Task: estimate the DFT-r2SCAN result for an O atom (bonded to 3 In and 1 Ga; to 2 In and 1 Ga without the defect; 2.66 Å from the defect) at an O vacancy holding two H (charge +2; as one H on metal and a hydroxyl; the missing O was bonded to 2 In and 1 Ga; nearest metals Ga at 1.8 Å, In at 2.3 Å, In at 2.4 Å, Ga at 3.2 Å and In at 3.4 Å) in a-InGaZnO4 at a low density of 5.24 g/cm³ (remark: such values missed their lab check; a learned potential made the glass; the sign means little, as η is near 1).
Answer: quadrupole coupling C_Q of ¹⁷O 2.73 MHz and field-gradient asymmetry η 0.95

Task: estimate the LAK on r2SCAN geometries result for an O atom (bonded to 2 Ga and 1 Zn; 3.03 Å from the defect) at an O vacancy (charge +2; the missing O was bonded to 1 Ga and 3 Zn; nearest metals Ga at 1.8 Å, Zn at 2.0 Å, Zn at 2.2 Å, Zn at 2.7 Å and In at 3.6 Å) in amorphous oxide with a metal composition of In:Ga:Zn = 2:1:2 (remark: such values missed their lab check; a learned potential made the glass).
Answer: quadrupole coupling C_Q of ¹⁷O -4.43 MHz

Q: What does DFT-r2SCAN give for an O atom (bonded to 1 In, 1 Ga and 2 Zn; 2.94 Å from the defect) at an O vacancy holding two H (charge +2; as one H on metal and a hydroxyl; the missing O was bonded to 2 In and 2 Ga; nearest metals Ga at 1.8 Å, Ga at 2.2 Å, In at 2.4 Å, In at 2.5 Å and Zn at 3.5 Å) in amorphous In-Ga-Zn oxide (In:Ga:Zn = 4:2:3) (remark: such values missed their lab check; a learned potential made the glass)?
A: The quadrupole coupling C_Q of ¹⁷O is 4.79 MHz and the field-gradient asymmetry η is 0.19.

Task: estimate the HSE06 on r2SCAN geometries result for an O atom (bonded to 2 In and 1 Zn; 3.57 Å from the defect) at an O vacancy (charge 0; the missing O was bonded to 2 In and 1 Zn; nearest metals In at 1.3 Å, In at 2.2 Å, Zn at 2.8 Å, Ga at 3.2 Å and In at 3.5 Å) in amorphous oxide with a metal composition of In:Ga:Zn = 3:1:1 (remark: such values missed their lab check; a learned potential made the glass; includes a lasting rearrangement of the glass).
Answer: quadrupole coupling C_Q of ¹⁷O 4.41 MHz

Task: estimate the DFT-r2SCAN result for an O atom (bonded to 3 In; 2.79 Å from the defect) at an O vacancy (charge +2; the missing O was bonded to 4 In; nearest metals In at 2.1 Å, In at 2.4 Å, In at 2.6 Å, In at 2.6 Å and Zn at 3.4 Å) in amorphous oxide with a metal composition of In:Ga:Zn = 10:1:1 (remark: such values missed their lab check; a learned potential made the glass).
Answer: quadrupole coupling C_Q of ¹⁷O 4.49 MHz and field-gradient asymmetry η 0.69

Q: What does LAK on r2SCAN geometries give for an O atom (bonded to 3 In; 3.15 Å from the defect) at interstitial H (charge +1; as a hydroxyl; nearest metals Zn at 2.2 Å, Ga at 2.4 Å, In at 2.5 Å, In at 2.8 Å and In at 2.9 Å) in amorphous oxide with a metal composition of In:Ga:Zn = 5:1:3 (remark: such values missed their lab check; a learned potential made the glass)?
A: The quadrupole coupling C_Q of ¹⁷O is 4.74 MHz.

Task: estimate the LAK on r2SCAN geometries result for an O atom (bonded to 2 In, 1 Ga and 1 Zn; 3.89 Å from the defect) at interstitial H (charge +1; as a hydroxyl; nearest metals Ga at 2.4 Å, In at 2.5 Å, Zn at 2.6 Å, In at 2.6 Å and Zn at 3.0 Å) in amorphous oxide with a metal composition of In:Ga:Zn = 2:1:1 (remark: such values missed their lab check; a learned potential made the glass).
Answer: quadrupole coupling C_Q of ¹⁷O 2.15 MHz

Task: estimate the DFT-r2SCAN result for an O atom (bonded to 2 In and 2 Ga at 1.84 to 2.28 Å) in amorphous oxide with a metal composition of In:Ga:Zn = 1:2:1 (quenched structure 1, no defects) (remark: such values missed their lab check; a learned potential made the glass).
Answer: quadrupole coupling C_Q of ¹⁷O -1.85 MHz and field-gradient asymmetry η 0.86

Q: What does HSE06 on r2SCAN geometries give for an O atom (bonded to 4 Ga; 3.06 Å from the defect) at an O vacancy (charge 0; the missing O was bonded to 3 Ga; nearest metals Ga at 1.5 Å, Ga at 1.6 Å, Ga at 2.5 Å, Ga at 3.3 Å and Ga at 3.3 Å) in amorphous Ga2O3 (remark: such values missed their lab check; a learned potential made the glass)?
A: The quadrupole coupling C_Q of ¹⁷O is -2.98 MHz.